Computed values

TiTaMoRu in P4mm, 99Ru Mössbauer spectrum; r2SCAN; Ru Mössbauer isomer shift with respect to ruthenium metal: -0.02 mm/s; signed quadrupole coupling constant (QCC) of Ru: -0.43 mm/s; electric field gradient Vzz at Ru: -5.60 ×10²¹ V/m²; asymmetry parameter of the electric field gradient at Ru: 0.00
LaYRuCu in F-43m, Mössbauer signal from 99Ru nuclei; r2SCAN; Ru Mössbauer isomer shift with respect to ruthenium metal: 0.13 mm/s; signed quadrupole coupling constant (QCC) of Ru: 0.00 mm/s
Hf2ZrRu in P4/mmm, Mössbauer signal from 99Ru nuclei; r2SCAN; Ru Mössbauer isomer shift with respect to ruthenium metal: -0.06 mm/s; signed quadrupole coupling constant (QCC) of Ru: -0.08 mm/s; electric field gradient Vzz at Ru: -0.97 ×10²¹ V/m²; asymmetry parameter of the electric field gradient at Ru: 0.00
ordered RuGe0.5Si0.5 in P4/mmm, Mössbauer signal from 99Ru nuclei; r2SCAN; Ru Mössbauer isomer shift with respect to ruthenium metal: -0.55 mm/s; signed quadrupole coupling constant (QCC) of Ru: 0.05 mm/s; electric field gradient Vzz at Ru: 0.70 ×10²¹ V/m²; asymmetry parameter of the electric field gradient at Ru: 0.85
Heusler Ru2TiAl in Fm-3m, 99Ru Mössbauer spectrum; r2SCAN; Ru Mössbauer isomer shift with respect to ruthenium metal: -0.23 mm/s; signed quadrupole coupling constant (QCC) of Ru: 0.00 mm/s
Ba2PdRuO6 in I4/m, Mössbauer signal from 99Ru nuclei; r2SCAN; Ru Mössbauer isomer shift with respect to ruthenium metal: 0.15 mm/s; signed quadrupole coupling constant (QCC) of Ru: -0.37 mm/s; electric field gradient Vzz at Ru: -4.81 ×10²¹ V/m²; asymmetry parameter of the electric field gradient at Ru: 0.06
ReB2-type RuB2, Mössbauer signal from 99Ru nuclei; r2SCAN; Ru Mössbauer isomer shift with respect to ruthenium metal: -0.22 mm/s; signed quadrupole coupling constant (QCC) of Ru: -0.35 mm/s; electric field gradient Vzz at Ru: -4.53 ×10²¹ V/m²; asymmetry parameter of the electric field gradient at Ru: 0.00
TiRuF6 in R-3, Mössbauer signal from 99Ru nuclei; r2SCAN; Ru Mössbauer isomer shift with respect to ruthenium metal: -1.12 mm/s; signed quadrupole coupling constant (QCC) of Ru: 0.10 mm/s; electric field gradient Vzz at Ru: 1.26 ×10²¹ V/m²; asymmetry parameter of the electric field gradient at Ru: 0.00
Ru2GaB in Cmcm, Mössbauer signal from 99Ru nuclei; r2SCAN; Ru Mössbauer isomer shift with respect to ruthenium metal: -0.39 mm/s; signed quadrupole coupling constant (QCC) of Ru: -0.54 mm/s; electric field gradient Vzz at Ru: -6.95 ×10²¹ V/m²; asymmetry parameter of the electric field gradient at Ru: 0.18
TaRu2Zn in Fm-3m, 99Ru Mössbauer spectrum; r2SCAN; Ru Mössbauer isomer shift with respect to ruthenium metal: -0.28 mm/s; signed quadrupole coupling constant (QCC) of Ru: 0.00 mm/s
CaRuIn4 in Pmma, 99Ru Mössbauer spectrum; r2SCAN; Ru Mössbauer isomer shift with respect to ruthenium metal: -0.56 mm/s; signed quadrupole coupling constant (QCC) of Ru: 0.33 mm/s; electric field gradient Vzz at Ru: 4.24 ×10²¹ V/m²; asymmetry parameter of the electric field gradient at Ru: 0.20
TaRuPtCu in F-43m, Mössbauer signal from 99Ru nuclei; r2SCAN; Ru Mössbauer isomer shift with respect to ruthenium metal: -0.35 mm/s; signed quadrupole coupling constant (QCC) of Ru: 0.00 mm/s
FrRu(SO4)2 in C2/m, 99Ru Mössbauer spectrum; r2SCAN; Ru Mössbauer isomer shift with respect to ruthenium metal: -0.73 mm/s; signed quadrupole coupling constant (QCC) of Ru: -1.30 mm/s; electric field gradient Vzz at Ru: -16.7 ×10²¹ V/m²; asymmetry parameter of the electric field gradient at Ru: 0.62
Sr4RuNbO8 in Cmmm, Mössbauer signal from 99Ru nuclei; r2SCAN; Ru Mössbauer isomer shift with respect to ruthenium metal: -0.50 mm/s; signed quadrupole coupling constant (QCC) of Ru: -1.35 mm/s; electric field gradient Vzz at Ru: -17.5 ×10²¹ V/m²; asymmetry parameter of the electric field gradient at Ru: 0.22
TiCoRuGa in F-43m, 99Ru Mössbauer spectrum; r2SCAN; Ru Mössbauer isomer shift with respect to ruthenium metal: -0.28 mm/s; signed quadrupole coupling constant (QCC) of Ru: 0.00 mm/s
La2RuB10 in Pbam, Mössbauer signal from 99Ru nuclei; r2SCAN; Ru Mössbauer isomer shift with respect to ruthenium metal: -0.05 mm/s; signed quadrupole coupling constant (QCC) of Ru: -0.34 mm/s; electric field gradient Vzz at Ru: -4.37 ×10²¹ V/m²; asymmetry parameter of the electric field gradient at Ru: 0.32